At the level of a mean-field microkinetic model on optB88-vdW//rev-vdW-DF2 (worse than guessing on published processes), thermal ALD of NiAl on Al-terminated NiAl(100) from NiCp(NO), then Al(CH3)3, then H2 (doses: 10 Pa for 2 s then 100 Pa for 10 s then 100 Pa for 10 s, with 5 s purges) (remark: this model missed its lab check; growth from the precursor alone may be false; the precursor already loosens a ligand as it lands; the model has no sink for the precursor's carbon, so any that stays limits growth; saturation is unsure, as dense layers rebuild the surface; no growth of NiAl, with solid AlN favoured; that may be false, as this functional puts deposition too far uphill; the co-reactant alone keeps depositing its own metal; not yet steady) shows a net per-cycle Al growth at 400 °C of 0.38 atoms/nm² and a net per-cycle Ni growth at 400 °C of 0.012 atoms/nm².
At the level of a mean-field microkinetic model on r2SCAN+rVV10//rev-vdW-DF2 (worse than guessing on published processes), thermal ALD of Ni2Al3 on Al-terminated Ni2Al3(10-11) from Ni(tmeda)Cl2, then AlH3(N(CH3)3) (doses: 10 Pa for 2 s then 100 Pa for 10 s, with 5 s purges, tmeda: tetramethylethylenediamine) (remark: this model missed its lab check; the precursor already loosens a ligand as it lands; the model has no sink for the precursor's carbon, so any that stays limits growth; some by-products' volatility is assumed; the precursor may be bound too weakly, as this method favours another spin; the cycles deposit an excess of the co-reactant's metal, off the film's composition; the amount may depend on the film's assumed reach; the co-reactant alone keeps depositing its own metal) shows a net per-cycle Al growth at 200 °C of 22000 atoms/nm², a net per-cycle Ni growth at 200 °C of 16 atoms/nm², a net per-cycle Al growth at 300 °C of 1.7e+06 atoms/nm², a net per-cycle Ni growth at 300 °C of 24 atoms/nm², a net per-cycle Al growth at 400 °C of 1.1e+07 atoms/nm² and a net per-cycle Ni growth at 400 °C of 24 atoms/nm².
At the level of a mean-field microkinetic model on rev-vdW-DF2 (worse than guessing on published processes), thermal ALD of CuAl2 on Al-terminated θ-CuAl2(001) from [Cu(Me-amd)]2, then AlH(CH3)2 (doses: 10 Pa for 2 s then 100 Pa for 10 s, with 5 s purges, Me-amd: N,N'-dimethylacetamidinate) (remark: this model missed its lab check; growth from the precursor alone may be false; the precursor already loosens a ligand as it lands; the model has no sink for the precursor's carbon, so any that stays limits growth; saturation is unsure, as dense layers rebuild the surface; the cycles deposit an excess of the co-reactant's metal, with solid AlN favoured; the co-reactant alone keeps depositing its own metal; not yet steady) shows a net per-cycle Al growth at 200 °C of 1100 atoms/nm² and a net per-cycle Cu growth at 200 °C of 0.031 atoms/nm².